First-principles data

[r2SCAN+rVV10] rhombohedral LaScTe₂ (R3m, no. 160): shear modulus of elasticity = 34.0 GPa, Young's modulus of elasticity = 86.4 GPa, Poisson's ratio = 0.27, ρ = 6.22 g cm⁻³, bulk modulus of elasticity = 62.6 GPa, elastic anisotropy (universal index) = 1.0
[r2SCAN] Mg8ZnIn2 (Immm): magnitude of e²qQ/h at the In site = 43.5 MHz, maximum indium nuclear quadrupole resonance (NQR) frequency = 7.04 MHz
[r2SCAN+rVV10 shifted to the HSE06 gap] monoclinic Cs₃Y₂ScSe₆ (C2/m, no. 12): refractive index n (λ → ∞) = 2.31, electronic dielectric constant = 5.36, RI at 589 nm = 2.47, long-wavelength birefringence = 0.074, optical anisotropy Δn (589 nm) = 0.111, direct absorption onset at α = 1 μm⁻¹ = 3.27 eV
[r2SCAN+rVV10] Na2In2GeS6 (Cc): energy above hull (E_hull) = 9 meV atom⁻¹, cohesive energy = 3.65 eV atom⁻¹, ρ = 3.27 g cm⁻³; vs experiment: density 3.255 g/cm³ (monoclinic, from X-ray cell)
[r2SCAN] tetragonal Rh₂FeAl (P4/mmm, no. 123): Rh-4d N(E_F) per eV per Rh atom = 0.27, Fe-3d N(E_F) per eV per Fe atom = 0.71, Al-3p N(E_F) per eV per Al atom = 0.13
[r2SCAN] tetragonal Ba₄Zn₅Al (I4mm, no. 107): shortest Zn–Al bond length = 2.60 Å, Zn–Zn nearest-neighbor distance = 2.61 Å, shortest Ba–Zn bond length = 3.26 Å
[r2SCAN] orthorhombic V₃SiC (Pnma, no. 62): ε_2 at 0.5 eV excluding the intraband (Drude) term = 83, ε_2 at 0.75 eV excluding the intraband (Drude) term = 45, ε_2 at 1 eV excluding the intraband (Drude) term = 37, ε_2 at 1.25 eV excluding the intraband (Drude) term = 33, ε_2 at 1.5 eV excluding the intraband (Drude) term = 30, ε_2 at 2 eV excluding the intraband (Drude) term = 23
[r2SCAN] orthorhombic Ba₂CaCu₄O₈ (Cmmm, no. 65): shortest Cu–O bond length = 1.81 Å, shortest Ca–O bond length = 2.45 Å, shortest Ba–O bond length = 2.73 Å
[r2SCAN+U] orthorhombic Li₅CoF₈ (Cmmm, no. 65): average electron effective mass = 16.00 mₑ
[r2SCAN+rVV10] orthorhombic Rb₄HCl₃ (Cmmm, no. 65): formation energy from the elements = -1.77 eV atom⁻¹
[r2SCAN+rVV10 shifted to the HSE06 gap] trigonal Cs₂AgLaI₆ (P3̄m1, no. 164): refractive index n (λ → ∞) = 2.01, electronic dielectric constant = 4.03, RI at 589 nm = 2.09, long-wavelength birefringence = 0.004, optical anisotropy Δn (589 nm) = 0.014, reciprocal dispersive power = 16
[r2SCAN] orthorhombic Ti₈IrAl₂ (Immm, no. 71): average Bader volume per Ti atom = 13.6 Å3, average Bader volume per Ir atom = 29.3 Å3, average Bader volume per Al atom = 23.5 Å3